r2SCAN+rVV10 gives the band of the antisymmetric Hf-Cl stretch of Cl bonded to Hf (mixed with the symmetric Hf-N stretch of NH2 bonded to Hf and Si; one mode per cell) at the reacting site after the step N-H* + HfCl4 → N-HfCl3* + HCl on α-cristobalite SiO2(101) with a surface NH2 density of 4.9 nm⁻² (1.6 nm² cell) (remark: not checked against measurements; one of several forms of this termination; the product may have lower forms; less sure, as it couples to atoms that were held) an IR band intensity per simulation cell (electric field along the surface normal) of 17 km/mol.

rev-vdW-DF2 predicts that the band of the symmetric N-C stretch of CH3 bonded to N (the lower in wavenumber of 2 such; one mode per cell) at the reacting site after the step HfCp(NMe2)3 → Hf(C5H5)(NMe2)2* + NMe2* on bare Si(100), with buckled dimers (p(2×2)) (1.2 nm² cell) (remark: the product may have lower forms) has a mean bond length ⟨r⟩ of the stretching bonds of 1.485 Å.

binary-encounter-Bethe (BEB) theory on G0W0 levels//ωB97X-D3(BJ) predicts that gaseous nHexNH2 (name: hexylamine) (remark: not checked against measurements) has a total EI cross section (70 eV) of 20.4 Å², a total EI cross section (100 eV) of 19.8 Å², a total EI cross section (200 eV) of 15.6 Å², a total EI cross section (500 eV) of 9.09 Å² and a total EI cross section (1000 eV) of 5.49 Å².

PBEsol on HSE06 geometries predicts that a defect pair of hafnium incorporated on the aluminum sublattice and an aluminum monovacancy in corundum (aluminium oxide) (charge 0, spin 1, about C1 symmetry, nucleus: Hf with 6 O at 1.90 to 2.25 Å, part of the defect, 3.48 Å from the atom with the most spin) (remark: the isotropic part lacks core polarization) has a Hf-177 isotropic HFCC of -1.19 MHz and an axial part (A∥ − A_iso)/2 of the ¹⁷⁷Hf hyperfine tensor of 0.02 MHz.

PBEsol on HSE06 geometries gives a defect pair of zirconium incorporated on the yttrium sublattice and an yttrium monovacancy in cubic yttrium(III) oxide in Ia-3 (charge -1, spin 1/2, on the Y site with 6 O at a mean 2.28 Å and the Y site with 6 O at a mean 2.28 Å, about C1 symmetry, nucleus: O with 4 Y at 2.26 to 2.32 Å, 2.79 Å from the atom with the most spin) (remark: this charge is never the stable one) an isotropic ¹⁷O hyperfine constant A_iso of -4.85 MHz, a ¹⁷O anisotropic hfi parameter (A∥ − a)/2 of -11.8 MHz, a C_Q(¹⁷O) of -1.61 MHz and a net unpaired spin inside the atomic Voronoi polyhedron of 0.077 electrons.

harmonic transition-state theory on RPBE//rev-vdW-DF2 predicts that the reaction Co(CH2CHCH2)(CO)3* → Co(CO)3* + CH2CHCH2* on Co/Si-terminated CoSi(100) precovered with 6.4 Cl per nm² (1.56 nm² cell) (remark: the surface itself rearranges; the layer rearranges into a higher form than its reference, and a lower one may exist; only an estimate, as no saddle converged; may be too fast, as any rise to the separated fragments isn't counted; the reactant is unbound in this method, so this means little) has a 200 °C forward rate constant, log10(k/s⁻¹) of -2.3, a 300 °C forward rate constant, log10(k/s⁻¹) of 0.5 and a 400 °C forward rate constant, log10(k/s⁻¹) of 2.6.

HSE06 ΔSCF on r2SCAN geometries gives an In atom (with a share of the trapped electrons; neighbours O at 2.17, 2.18, 2.19 and 2.20 Å; nearest metal Ga at 2.63 Å; 1.56 Å from the defect) at an O vacancy (charge 0; the missing O was bonded to 1 In, 2 Ga and 1 Zn; nearest metals In at 1.6 Å, Ga at 1.7 Å, Ga at 2.3 Å, Zn at 2.8 Å and Ga at 3.4 Å) in a-InGaZnO (In:Ga:Zn = 2:3:1) (remark: not checked against measurements; a learned potential made the glass) an In 3d chemical shift in binding energy, referenced to the average of all In sites in the defect-free film of -0.45 eV.

hybrid DFT (HSE06) gives a defect pair of carbon incorporated on the nitrogen sublattice and magnesium incorporated on the silicon sublattice in β-trisilicon tetranitride (in its lowest form at each charge) (remark: the supercell may bias an open shell's anisotropy; not checked against measurements) a lowest eigenvalue of the elastic dipole tensor in charge state 0 (positive for lattice expansion) of 3.7 eV, a second-largest principal component of the elastic dipole tensor for charge state 0 (positive if the defect expands the lattice) of 16.4 eV and an elastic dipole tensor, max. principal value (q = 0, > 0 for expansion) of 24.5 eV.

CCSD(T)//ωB97X-D3(BJ) gives the gas-phase ion-pair formation e⁻ + GaBr3(OMe2) → GaBr3⁻ + Me2O⁺ + e⁻ (remark: not checked against measurements) a thermodynamic threshold energy at 0 K of 8.98 eV.

optB88-vdW on rev-vdW-DF2 geometries predicts that an ordered monolayer of the alcohol C12H26O (R-OH → RO* + ½ H2, R = dodecyl) on bare TiN(100) (remark: this kind of calculation missed its lab check) has a molecular areal density of lowest energy per molecule (candidates 3.2, 3.74 and 4.48) of 3.74 molecules/nm².

HSE06 + a hydrogenic model with r2SCAN's band mass predicts that Ga on Cd's site in zinc-blende CdTe in F-43m (remark: spin-orbit coupling matters here, and is left out; this method missed its lab check) has a (+/0) level relative to the valence band maximum of 1.56 eV and a (+/0) level's depth below the conduction band minimum of 0.01 eV. Measurements on CdTe (F-43m) find a defect level below the conduction band of 13.83 meV (for Ga, donor, Cd site, photoluminescence).

rev-vdW-DF2 gives the reaction Ru(dmpd)2* → Ru(CH3C(CH)CHC(CH2)CH3)(dmpd)* + H* on Ru(10-15) precovered with 1.2 dmpd per nm² (1.69 nm² cell, dmpd: 2,4-dimethylpentadienyl) (remark: this method missed its lab check on clean surfaces' barriers) a transition-state level on the energy profile, with the gas-phase reactant as zero of -2.96 eV and a ΔE_a,app (covered − clean), with gas-phase reference states of 1.70 eV.

rev-vdW-DF2 gives SiH3SiHSiH3 adsorbed on Ru/Si-terminated CsCl-type RuSi(110) precovered with 12.3 O per nm² (0.97 nm² cell) (remark: this method missed its lab check on clean surfaces; the surface itself rearranges; the layer rearranges into a lower form than its reference; the search may have missed a lower arrangement of the layer; may include a further rebuilding of the surface) a ΔE_form (ref. SiH4(g) and H2(g)) of -0.77 eV.

r2SCAN+rVV10 gives the reaction Si-O + H2 → Si-H + H-O of one molecule with one Si-O bond in vitreous Al2SiO5 (at one 1.61 Å bond picked for a low product, with the attacked Si bonded to 4 O, and the leaving O to 1 Si and 1 Al at an angle of 113° to the bond, before the molecule comes) (remark: a learned potential made the glass) a q_Bader(attacked Si) of 3.22 e and a partial charge (Bader) on the leaving O of -1.62 e.

optB86b-vdW on r2SCAN geometries gives yttrium incorporated on the ruthenium sublattice in RuTi in Pm-3m (rich limits set by the pure elements or spontaneous vacancies, ignoring other compounds) (remark: not checked against measurements; may not be converged with the cell's size) a solution energy of Y under Ru-rich conditions, relative to bulk Y of 4.13 eV and a solution energy of Y under Ti-rich conditions, relative to bulk Y of 2.60 eV.

HSE06-D3(BJ)//r2SCAN+rVV10 gives the etch step (*Ge)(*GeH)2Ge(OH) + H2O(g) + H2O(g) → (*Ge)(*GeH)Ge(OH)2 + *GeH2 + H2O(g) (H2O breaking the Ge-Ge chain bond, with a second H2O as the proton's relay) on H-Ge(110) surface with each top Ge atom singly terminated (1.36 nm² cell) (remark: its k-points omit Γ, so the gap may be too wide) a calculated initial thin-slab band gap including surface states of 2.47 eV, a position of the slab's highest filled level prior to reaction, with the vacuum level set to zero of -5.30 eV, a LUMO level of the slab before the etch step (E_vac = 0) of -2.84 eV, a calculated band gap of the thin slab at the transition state, including surface states of 2.28 eV, a calculated gap between the highest occupied and lowest unoccupied levels of the thin slab, surface states included, after the step and loss of any gaseous product of 2.39 eV and a slab HOMO energy vs. vacuum after reaction, with any gas-phase product removed of -5.21 eV.

LAK ΔSCF on r2SCAN geometries gives a metal with a share of the trapped electrons at an O vacancy (charge 0) in a-InGaZnO (In:Ga:Zn = 2:1:3) (remark: not checked against measurements; a learned potential made the glass; some sites may ionize in a larger cell) a Ga 2p BE shift vs. the defect-free film's Ga mean (average of 7 Ga sites) of -0.65 eV, a Ga 2p XPS binding-energy shift from the element's average in the defect-free film (lowest of 7 sites occupied by Ga) of -1.42 eV, a Ga 2p binding energy minus its mean over Ga atoms in the defect-free film, highest of 7 sites where the atom in question is Ga of -0.39 eV and a Ga 2p binding energy shift scatter (1σ, 7 sites where the selected atom is Ga) of 0.35 eV.

r2SCAN+rVV10 gives the reaction ZnEt2 → ZnEt* + Et* (dissociative adsorption) on pristine Ag(111) surface (1.15 nm² cell) a transition-state interatomic distance of the Zn–C bond broken in the reaction of 3.16 Å and a lower bound on the size of the imaginary frequency along the reaction coordinate at the TS of 23 cm-1.

DFT (r2SCAN) gives Ga interstitial in a-Ni55W45 (relaxed from the largest voids, mean over sites) (remark: a learned potential made the glass) a Ga Bader charge in the transition state for the lowest-barrier migration hop of 0.05 e, a QTAIM atomic volume of Ga at the saddle point of the hop with the smallest migration barrier of 12.5 Å^3, a Ga magmom at the transition state of the easiest hop of 0 μ_B and a distance from Ga to its nearest atom at the easiest hop's saddle of 2.30 Å.

r2SCAN+rVV10 gives the etch reaction SnF4(s) + 4 CF3COOH(g) → Sn(CF3COO)4(g) + 4 HF(g) of SnF4 (bulk) in I4/mmm an energy change of the overall reaction per etched atom of 1.79 eV.

r2SCAN+rVV10 predicts that the reaction Nb-O + H2 → Nb-H + H-O of one molecule with one Nb-O bond in vitreous Nb2O5 (at one 3.99 Å bond picked for a low transition state, with the attacked Nb bonded to 6 O, and the leaving O to 2 Nb at angles of 55° and 167° to the bond) (remark: a learned potential made the glass; other bonds change too; reducing the cations instead may be far more favourable; the attacked bond doesn't fully break; counted from a lower form of the glass) has a ZPE correction to the TS energy (relative to the gas-phase molecule and the empty glass) of 0.09 eV and a ΔE_ZPE for the reaction (starting from the free gas and the empty glass) of 0.21 eV.

PBE0-D3(BJ)/SMD//B3LYP-D4 with no outer waters predicts that the aqueous conversion of [Co(C5H7O2)2(H2O)2] (octahedral, quartet, ligand bound by 4 carbonyl O) to [Co(C5H7O2)2(H2O)] (trigonal bipyramidal, quartet, ligand bound by 4 carbonyl O) (balanced by liquid water; ligand, in any protonation state: acetylacetonate) (remark: not checked against measurements) has a standard Gibbs free energy change at 25 °C of 8.7 kJ/mol.

TASK on r2SCAN geometries gives InAlP2:Si (P-4m2, 12.5% of In sites, [Si] = 1.4×10²¹ cm⁻³) (ordered alloy, periodic array of neutral dopants, at the undoped r2SCAN lattice, no spin-orbit coupling) (remark: not checked against measurements; the band is ill-defined at some k-points) a band velocity at the Fermi surface normalized to the undoped band's (corrected for the dopant array's band folding) of 0.99, a retained spectral weight (unfolded band, Fermi surface) of 85 %, a fraction of the band's weight on silicon at the Fermi surface of 9.3 % and a site-projected band weight at the Fermi surface (replaced atom, before doping) of 5.4 %.

B3LYP-D4/C-PCM gives the third intermediate in the aqueous cleavage of the Zn-O bond of Zn(OH)(H2O)2-OZn(OH)(H2O)2 (a cluster model of an oxide of In, Ga, Zn or Sn, such as IGZO or ITO) by two HF (3 further explicit waters, etchant at 1 mol/L, its parts already together, a path on which the metal first binds the new group; at this point: with the bond whole and a new group other than water on the metal) a Zn-O bond distance (bond to the leaving group) of 2.257 Å.